{"formula": "Pb5CdO6", "case": "two-dimensional (2D) nanosheet, using the CdSn5O6 cell parameters", "xc": "GGA-PBEsol", "remark": "doubtful", "E_vac − E_CBM [eV]": 2.57}
{"formula": "SnGeSe4", "case": "two-dimensional (2D) nanosheet", "xc": "r²SCAN", "E_vac − E_CBM [eV]": 5.60}